crystal; symmetry; case; theory; remark; result
ZrTiSi; I4/mmm; -; DFT-PBEsol; -; formation energy per atom -0.83 eV/atom
Co3ScB; No. 221; -; DFT-r2SCAN; -; V/N 11.4 Å³/atom
Li2Ca2SbAs; Pmc21; -; DFT-HSE06; -; theoretical energy gap 1.55 eV
ScOs5Al7; I4mm; -; DFT-r2SCAN; -; bulk elastic modulus 202 GPa
RhAg14I3F12; No. 12; -; DFT-HSE06; -; theoretical energy gap 0.42 eV
Fe42WGe13As2; No. 107; -; DFT-r2SCAN; -; "crystallographic density D_x 8.35 g/cc; E_hull (compound itself excluded from the hull) 27 meV/atom; E_coh per atom 4.53 eV/atom; total density of states (TDOS) at E_F 0.40 per eV per atom"
W3Ni4Pt2; Cmcm; -; DFT-r2SCAN; -; "crystallographic density D_x 16.41 g/cc; E_hull (compound itself excluded from the hull) 26 meV/atom; E_coh per atom 6.14 eV/atom; total density of states (TDOS) at E_F 0.43 per eV per atom"
Nb4ErSe8; No. 194; -; r2SCAN+rVV10; "4f moments left out; the magnetic order is undecided"; "maximum on-site magnetic moment 0.09 Bohr magnetons; magnetization 0.02 T; unsigned degree of spin polarisation at E_F 21 %; energy advantage of parallel spin alignment over the best alternative arrangement 1 meV per magnetic atom"
Ti3Te2O12; No. 148; -; DFT-r2SCAN; -; "self-trapping energy E_ST of a hole 0.55 eV; hole polaron level depth (ε_pol − E_VBM) 1.67 eV; O-centered hole polaron level depth 1.67 eV"
TiZn2GeO6; No. 146; -; DFT-r2SCAN; -; magnetic moment 0.00 μ_B/atom
AlNb2ScB4; No. 194; -; DFT-r2SCAN; -; magnetic moment 0.00 μ_B/atom
orthorhombic WTe2; -; (0 0 1) surface, slab: large; DFT-r2SCAN; -; "r²SCAN ΔE_ads(O) 2.22 eV; OOH adsorption energy (r2SCAN) 4.51 eV; r²SCAN adsorption energy difference ΔE_O − ΔE_OOH -2.30 eV"
Mo7TiN12; No. 8; (1 3 0) surface; DFT-PBEsol; -; surface energy σ 2.12 J/m2
C3H10PO3N; No. 4; -; a fit to the RPA's screening (on r2SCAN's bands); -; range-separation parameter μ 1.34 Å⁻¹
AgMg3PdP3O12; No. 74; -; r2SCAN+rVV10; -; "crystallographic density D_x 4.31 g/cc; E_hull (compound itself excluded from the hull) 51 meV/atom; E_coh per atom 5.25 eV/atom"
MgY2GeO6; No. 146; -; DFT-r2SCAN; -; V/N 11.0 Å³/atom